First-principles data

- Ge3Si3N8 in R3: LC-ωPBE computed Eg 10.61 eV
- SrCo4P3 in No. 123, at the lattice parameters of SrRh4P3: HSE06 computed Eg 0.00 eV